DFT results

According to DFT-HSE06, a Si dangling bond (backed by three O) near the interface of SiO2 on Si(001) (model 2) (2.6 Å into the amorphous SiO2 from interface 1, total charge 0, reaction: Si• + NH3 → Si-NH2 + H) (remark: one path at one site in one model; the released atom ends up bonded, not free; an end point may not be fully relaxed; a higher saddle may be missing; more than one step, with one saddle converged; not checked against measurements) has a saddle-point energy relative to the neutral dangling bond and NH3 at infinite separation of 0.99 eV.